DFT results

Within r²SCAN, CuAu-type InMg (remark: not checked against measurements) is found to have an electron-phonon coupling constant λ of 0.488, a transport electron-phonon coupling constant λ_tr (along a) of 0.426, a transport electron-phonon coupling constant λ_tr (along c) of 0.442 and a logarithmic average phonon energy ω_log of 10.7 meV. Within RPBE, Ni2Si (Pnma) (remark: not checked against measurements) is found to have an electron-phonon coupling constant λ of 0.331, a transport electron-phonon coupling constant λ_tr (along a) of 0.344, a transport electron-phonon coupling constant λ_tr (along b) of 0.341, a transport electron-phonon coupling constant λ_tr (along c) of 0.360 and a logarithmic average phonon energy ω_log of 15.5 meV. Within r²SCAN, orthorhombic RuScSi (remark: not checked against measurements) is found to have an electron-phonon coupling constant λ of 0.668, a transport electron-phonon coupling constant λ_tr (along a) of 0.677, a transport electron-phonon coupling constant λ_tr (along b) of 0.698, a transport electron-phonon coupling constant λ_tr (along c) of 0.694 and a logarithmic average phonon energy ω_log of 19.1 meV. cubic AlLi2Pd (F-43m) was studied in r2SCAN with spin–orbit coupling (remark: not checked against measurements), where its electron-phonon coupling constant λ equals 0.384, its transport electron-phonon coupling constant λ_tr equals 0.404 and its logarithmic average phonon energy ω_log equals 18.1 meV. Within PBEsol, orthorhombic NiSi (Pmmn) (a < b setting) (remark: not checked against measurements) is found to have an electron-phonon coupling constant λ of 0.202, a transport electron-phonon coupling constant λ_tr (along a) of 0.298, a transport electron-phonon coupling constant λ_tr (along b) of 0.253, a transport electron-phonon coupling constant λ_tr (along c) of 0.200 and a logarithmic average phonon energy ω_log of 21.3 meV. Within PBEsol, VRh3 (Pm-3m) (remark: not checked against measurements) is found to have an electron-phonon coupling constant λ of 0.298, a transport electron-phonon coupling constant λ_tr of 0.310 and a logarithmic average phonon energy ω_log of 21.7 meV. CaNi2Si (P63/mmc) was studied in PBEsol (remark: not checked against measurements), where its electron-phonon coupling constant λ equals 0.328, its transport electron-phonon coupling constant λ_tr (along a) equals 0.327, its transport electron-phonon coupling constant λ_tr (along c) equals 0.307 and its logarithmic average phonon energy ω_log equals 19.1 meV. In the lab, Zn (P63/mmc) shows an electron–phonon coupling constant of 0.38 (by McMillan's formula, from measured Tc with mu* = 0.13). Within r²SCAN, hcp Zn (P6_3/mmc) (remark: not checked against measurements) is found to have an electron-phonon coupling constant λ of 0.532, a transport electron-phonon coupling constant λ_tr (along a) of 0.432, a transport electron-phonon coupling constant λ_tr (along c) of 0.820 and a logarithmic average phonon energy ω_log of 9.40 meV. β-BMo (Cmcm) was studied in RPBE (remark: not checked against measurements), where its electron-phonon coupling constant λ equals 0.581, its transport electron-phonon coupling constant λ_tr (along a) equals 0.613, its transport electron-phonon coupling constant λ_tr (along b) equals 0.576, its transport electron-phonon coupling constant λ_tr (along c) equals 0.629 and its logarithmic average phonon energy ω_log equals 28.5 meV. D022 Ga3Hf (I4/mmm) was studied in RPBE (remark: not checked against measurements), where its electron-phonon coupling constant λ equals 0.299, its transport electron-phonon coupling constant λ_tr (along a) equals 0.318, its transport electron-phonon coupling constant λ_tr (along c) equals 0.290 and its logarithmic average phonon energy ω_log equals 13.5 meV. B2 RuAl (Pm-3m) was studied in PBEsol (remark: not checked against measurements), where its electron-phonon coupling constant λ equals 0.360, its transport electron-phonon coupling constant λ_tr equals 0.382 and its logarithmic average phonon energy ω_log equals 19.0 meV. Cr3Si-type Mo3Si was studied in PBEsol (remark: not checked against measurements), where its electron-phonon coupling constant λ equals 0.405, its transport electron-phonon coupling constant λ_tr equals 0.387 and its logarithmic average phonon energy ω_log equals 25.0 meV. Within RPBE, CsCl-type LuPd (Pm-3m) (remark: not checked against measurements) is found to have an electron-phonon coupling constant λ of 0.265, a transport electron-phonon coupling constant λ_tr of 0.313 and a logarithmic average phonon energy ω_log of 8.94 meV. fcc Ca was studied in PBEsol (remark: not checked against measurements), where its electron-phonon coupling constant λ equals 0.148, its transport electron-phonon coupling constant λ_tr equals 0.153 and its logarithmic average phonon energy ω_log equals 11.8 meV. orthorhombic B4V3 (Immm) was studied in r²SCAN (remark: not checked against measurements), where its electron-phonon coupling constant λ equals 0.280, its transport electron-phonon coupling constant λ_tr (along a) equals 0.281, its transport electron-phonon coupling constant λ_tr (along b) equals 0.297, its transport electron-phonon coupling constant λ_tr (along c) equals 0.296 and its logarithmic average phonon energy ω_log equals 43.0 meV. Within PBEsol, L12 Ag3Mg (remark: not checked against measurements) is found to have an electron-phonon coupling constant λ of 0.181, a transport electron-phonon coupling constant λ_tr of 0.193 and a logarithmic average phonon energy ω_log of 13.0 meV.